Crystal  Symmetry  System  Functional  Remark  ⁶⁹Ga isotropic hyperfine coupling [MHz]  Ga-69 dipolar hyperfine constant A_dip (A∥ = A_iso + 2A_dip) [MHz]
wurtzite gallium mononitride  P6_3mc  Fe_Ga-N_i pair, charge 0, spin 2, about Cs symmetry, nucleus: Ga with 4 N at 1.92 to 1.93 Å, 3.34 Å from the atom with the most spin, mean of 2 alike  DD-PBE0 on HSE06 geometries  the isotropic part lacks core polarization  12.6  1.44
zincblende gallium monoarsenide  F-43m  Ga_As-N_As pair, charge -1, spin 1/2, about C1 symmetry, nucleus: Ga with 1 Ga at 2.45 Å and 3 As at 2.47 to 2.50 Å, 2.45 Å from the atom with the most spin  HSE06  the isotropic part lacks core polarization  239  20.0
monoclinic gallium sesquioxide  -  N_O-Zn_Ga pair, charge +3, spin 1/2, on the Ga site with 4 O at a mean 1.84 Å and the O site with 3 Ga at a mean 1.91 Å, about Cs symmetry, nucleus: Ga with 4 O at 1.78 to 1.97 Å, 2.64 Å from the atom with the most spin, mean of 2 alike  PBEsol on HSE06 geometries  the isotropic part lacks core polarization  111  7.07
3C-gallium monophosphide  -  O_P-H_i pair, charge +1, spin 1/2, about Cs symmetry, nucleus: Ga with 4 P at 2.36 Å, 3.74 Å from the atom with the most spin  r2SCAN on HSE06 geometries  this charge is never the stable one; the isotropic part lacks core polarization; in a test radical the isotropic part was over 25% off the all-electron value  78.7  5.19